Calculated properties

Compound  System  Theory  Remark  Initial-state Zn 1s binding-energy shift (relative to its element's mean in the defect-free film) [eV]  Initial-state Zn 1s binding-energy shift (relative to the same atom without the defect) [eV]
amorphous In-Ga-Zn oxide (In:Ga:Zn = 2:1:1)  Zn atom (bonded to 5 O; to 4 O without the defect; 3.73 Å from the defect) at interstitial H (charge -1; as a hydroxyl; nearest metals Ga at 2.5 Å, Ga at 2.6 Å, In at 2.7 Å, In at 2.7 Å and In at 2.8 Å)  r²SCAN  not checked against measurements; a learned potential made the glass; metals trap two of the electrons, and in HSE06 such forms are almost never as stable as charge +1; includes a lasting rearrangement of the glass; without the cell's charged background, about 0.2 eV higher per unit of positive charge; with the core hole its sign may differ  0.03  -0.13